DFT results

Formula & Functional & Remark & log10 of the bimolecular rate constant in cm³/(molecule·s) at 100 °C (high-pressure limit) & log10 of the bimolecular rate constant in cm³/(molecule·s) at 200 °C (high-pressure limit) & log10 of the bimolecular rate constant in cm³/(molecule·s) at 300 °C (high-pressure limit) & log10 of the bimolecular rate constant in cm³/(molecule·s) at 400 °C (high-pressure limit) \\
\hline
gas-phase protolysis Ti(N(CH3)2)4 + CH3CH(CH3)OH → Ti(CH3CH(CH3)O)(N(CH3)2)3 + HN(CH3)2 & transition-state theory with Eckart tunneling on ωB97M-V//ωB97X-D3(BJ) & this method missed its lab check on rates; overstated, as the saddle lies below the reactants & -15.6 & -15.8 & -15.8 & -15.9 \\